First-principles data

When Y₂Ag₃ (space group Fdd2, #43) is calculated with r2SCAN, the spectral extent of optical hyperbolicity is 0.00 eV and the average imaginary part of the interband relative permittivity (800–2500 nm) is 48. We ran r2SCAN on SrLaMg₂ (space group P4/mmm, #123) and found that its spectral extent of optical hyperbolicity is 0.00 eV and its average imaginary part of the interband relative permittivity (800–2500 nm) is 37. When Sc3Se2S2 (space group C2/m) is calculated with r2SCAN, the spectral extent of optical hyperbolicity is 0.00 eV and the average imaginary part of the interband relative permittivity (800–2500 nm) is 3.4. We ran r2SCAN+rVV10 on Ca2InBi4 (space group I4/mmm) and found that its spectral extent of optical hyperbolicity is 0.00 eV and its average imaginary part of the interband relative permittivity (800–2500 nm) is 36. When Ni₁₂ZnB₅ (space group Immm, #71) is calculated with r2SCAN, the spectral extent of optical hyperbolicity is 0.00 eV and the average imaginary part of the interband relative permittivity (800–2500 nm) is 60. We ran r2SCAN+rVV10 on InSn2Bi (space group I4/mmm) and found that its spectral extent of optical hyperbolicity is 0.00 eV and its average imaginary part of the interband relative permittivity (800–2500 nm) is 63. We ran r2SCAN on SrCuGa3 (space group Cmcm) and found that its spectral extent of optical hyperbolicity is 0.00 eV and its average imaginary part of the interband relative permittivity (800–2500 nm) is 30. We ran r2SCAN on Ba₂PtGa₃ (space group Fmmm, #69) and found that its spectral extent of optical hyperbolicity is 0.00 eV and its average imaginary part of the interband relative permittivity (800–2500 nm) is 29. We ran r2SCAN on LaCuAgZn₃ (space group P6̄m2, #187) and found that its spectral extent of optical hyperbolicity is 0.00 eV and its average imaginary part of the interband relative permittivity (800–2500 nm) is 41. We ran r2SCAN on Au6Zn5Sn (space group P2/m) and found that its spectral extent of optical hyperbolicity is 0.00 eV and its average imaginary part of the interband relative permittivity (800–2500 nm) is 57. We ran r2SCAN on La₃YIn₂ (space group Pmc2₁, #26) and found that its spectral extent of optical hyperbolicity is 0.00 eV and its average imaginary part of the interband relative permittivity (800–2500 nm) is 41. We ran r2SCAN on CaPd₂Zn₄ (space group P4₂/mnm, #136) and found that its spectral extent of optical hyperbolicity is 0.00 eV and its average imaginary part of the interband relative permittivity (800–2500 nm) is 19. When Bi₂AsS (space group R3̄m, #166) is calculated with r2SCAN+rVV10, the spectral extent of optical hyperbolicity is 0.00 eV and the average imaginary part of the interband relative permittivity (800–2500 nm) is 37. When BaSrAg₂ (space group Amm2, #38) is calculated with r2SCAN, the spectral extent of optical hyperbolicity is 0.00 eV and the average imaginary part of the interband relative permittivity (800–2500 nm) is 26. When Sc5ZrN6 (space group C2/m) is calculated with r2SCAN, the spectral extent of optical hyperbolicity is 0.00 eV and the average imaginary part of the interband relative permittivity (800–2500 nm) is 0.15. When BaNi₂Rh (space group Pmmn, #59) is calculated with r2SCAN, the spectral extent of optical hyperbolicity is 0.00 eV and the average imaginary part of the interband relative permittivity (800–2500 nm) is 38. When Ca₄Au₃Al (space group Pmm2, #25) is calculated with r2SCAN, the spectral extent of optical hyperbolicity is 0.00 eV and the average imaginary part of the interband relative permittivity (800–2500 nm) is 32. When ScMg₃In (space group R3m, #160) is calculated with r2SCAN, the spectral extent of optical hyperbolicity is 0.00 eV and the average imaginary part of the interband relative permittivity (800–2500 nm) is 45. We ran r2SCAN on Y₂AgSn (space group Amm2, #38) and found that its spectral extent of optical hyperbolicity is 0.00 eV and its average imaginary part of the interband relative permittivity (800–2500 nm) is 23. When YNiCu₂Zn (space group Imm2, #44) is calculated with r2SCAN, the spectral extent of optical hyperbolicity is 0.00 eV and the average imaginary part of the interband relative permittivity (800–2500 nm) is 45. We ran r2SCAN on AuZn₄ (space group I4/m, #87) and found that its spectral extent of optical hyperbolicity is 0.00 eV and its average imaginary part of the interband relative permittivity (800–2500 nm) is 61. We ran r2SCAN on Ca2Pd4GeSi (space group P-3m1) and found that its spectral extent of optical hyperbolicity is 0.00 eV and its average imaginary part of the interband relative permittivity (800–2500 nm) is 15. We ran r2SCAN on YHf₂Cu₆ (space group P6/mmm, #191) and found that its spectral extent of optical hyperbolicity is 0.00 eV and its average imaginary part of the interband relative permittivity (800–2500 nm) is 48. We ran r2SCAN on Cu₁₂Zn₃Ga (space group P4/mmm, #123) and found that its spectral extent of optical hyperbolicity is 0.00 eV and its average imaginary part of the interband relative permittivity (800–2500 nm) is 14.